{"compound": "InAl3O6", "space_group": "Cm", "system": "+1.6% biaxial strain in the (001) plane", "method": "PBEsol", "directionally averaged hole effective mass (harmonic mean) [m₀]": 1.426, "elastic strain energy [meV/atom]": 2.184, "mean biaxial stress (tension positive) [GPa]": 2.320}
{"compound": "anti-Ruddlesden-Popper Sr4Sb2O", "space_group": "I4/mmm, No. 139", "method": "r2SCAN", "theoretical density [g/cm³]": 4.700, "avg. NN distance r_NN [Å]": 2.861, "unit-cell edge length a [Å]": 4.989, "unit cell dimension c [Å]": 17.32, "Sb-site bond length averaged over the 9 nearest neighbours [Å]": 3.493}